LiYRhAs in F-43m / PBEsol+DMFT / maximum long-time d-shell magnetic moment in the paramagnetic phase 0.000 Bohr magnetons / instantaneous d-shell moment (maximum over sites) 1.146 Bohr magnetons
fct CoPt, +2% strain along [001], no Poisson relaxation / PBEsol+DMFT / maximum long-time d-shell magnetic moment in the paramagnetic phase 1.511 Bohr magnetons / instantaneous d-shell moment (maximum over sites) 1.889 Bohr magnetons / m*/m_band 3.696
rhombohedral Cd2Mn3SSe4 in R3m, at the lattice parameters of Cd2Zn3SSe4 / PBEsol+DMFT / maximum long-time d-shell magnetic moment in the paramagnetic phase 4.781 Bohr magnetons / instantaneous d-shell moment (maximum over sites) 4.804 Bohr magnetons
orthorhombic CaMn2NP in Cmcm / PBEsol+DMFT / maximum long-time d-shell magnetic moment in the paramagnetic phase 1.081 Bohr magnetons / instantaneous d-shell moment (maximum over sites) 2.232 Bohr magnetons / m*/m_band 2.365
tetragonal MnPtCu2 in I4/mmm / PBEsol+DMFT / maximum long-time d-shell magnetic moment in the paramagnetic phase 3.787 Bohr magnetons / instantaneous d-shell moment (maximum over sites) 3.900 Bohr magnetons
tetragonal Ti4PtAg in P4/mmm / PBEsol+DMFT / maximum long-time d-shell magnetic moment in the paramagnetic phase 0.090 Bohr magnetons / instantaneous d-shell moment (maximum over sites) 1.677 Bohr magnetons / m*/m_band 1.150
MnIr3 in P4/mmm / PBEsol+DMFT (remark: not the ground state) / maximum long-time d-shell magnetic moment in the paramagnetic phase 1.628 Bohr magnetons / instantaneous d-shell moment (maximum over sites) 2.560 Bohr magnetons / m*/m_band 2.294
cubic V3In in Pm-3n / PBEsol+DMFT / maximum long-time d-shell magnetic moment in the paramagnetic phase 0.583 Bohr magnetons / instantaneous d-shell moment (maximum over sites) 2.007 Bohr magnetons / m*/m_band 1.551
cubic V3PdN in Pm-3m / PBEsol+DMFT / maximum long-time d-shell magnetic moment in the paramagnetic phase 0.442 Bohr magnetons / instantaneous d-shell moment (maximum over sites) 1.921 Bohr magnetons / m*/m_band 1.581
AlB2-type CrB2 in P6/mmm / PBEsol+DMFT / maximum long-time d-shell magnetic moment in the paramagnetic phase 1.054 Bohr magnetons / instantaneous d-shell moment (maximum over sites) 2.145 Bohr magnetons / m*/m_band 2.584
hexagonal Ti5CN4 in P-6m2 / PBEsol+DMFT / maximum long-time d-shell magnetic moment in the paramagnetic phase 0.221 Bohr magnetons / instantaneous d-shell moment (maximum over sites) 1.475 Bohr magnetons / m*/m_band 1.255
cubic perovskite calcium ferrate(IV) / PBEsol+DMFT / maximum long-time d-shell magnetic moment in the paramagnetic phase 3.607 Bohr magnetons / instantaneous d-shell moment (maximum over sites) 3.787 Bohr magnetons